r2SCAN run on zinc-blende ZnS [F-43m], interstitial H, charge +1, C3v symmetry finished: defect bond length d_H-S from a single-k-point calculation in the 64-site supercell = 1.343 Å, net spin magnetic moment = 0 Bohr magnetons